Simulation summary

Q: What does DFT-PBE give for Ta2C(0 0 1) (space group Fd-3m, No. 227) (8.8 Å thick film)?
A: The specific surface energy is 2.31 J/m^2.

Task: estimate the DFT-PBEsol result for the (11-20) surface of 2H-CuAlO2 (space group P63/mmc) (5.7 Å film).
Answer: specific surface energy 1.38 J/m^2

Q: What does DFT-PBEsol give for Ba2PCl(11-20) (space group R-3m, No. 166) (6.8 Å thick film) (remark: doubtful: it includes the strain energy of another functional's geometry)?
A: The specific surface energy is 0.68 J/m^2.

Q: What does DFT-PBE give for C54 TiSi2(0 0 1) (8.5 Å thick film)?
A: The specific surface energy is 1.94 J/m^2.

Task: estimate the DFT-PBEsol result for LiTlGe(10-10) (space group P63mc, No. 186) (3.9 Å thick film).
Answer: specific surface energy 0.77 J/m^2

Task: estimate the PET-MAD-S 1.6 (machine-learned potential) result for chalcopyrite MgSiN2(1 1 0) (9.8 Å thick film).
Answer: specific surface energy 2.20 J/m^2

Q: What does DFT-PBE give for Ta3MoCo2(1 1 0) (space group Fmm2, No. 42) (4.3 Å thick film)?
A: The specific surface energy is 2.71 J/m^2.

Task: estimate the PET-OMAD-S (machine-learned potential) result for the (110) surface of chalcopyrite CuInSe2 (space group I-42d) (8.2 Å film).
Answer: specific surface energy 0.38 J/m^2